Crystal & System & Functional & Remark & Harmonic wavenumber [cm-1] \\
\hline
α-cristobalite SiO2(101) with 4.9 single silanols per nm² & band of the O-H stretch of OH bonded to Hf and Si (one mode per cell) at the reacting site after the step O-HfCl3* + O → O-HfOCl2* + Cl (earlier: HfCl4 binds at O-H and loses Cl as HCl), 1.6 nm² cell & PBEsol & such values missed their lab check in r2SCAN+rVV10; the product may have lower forms & 3560 \\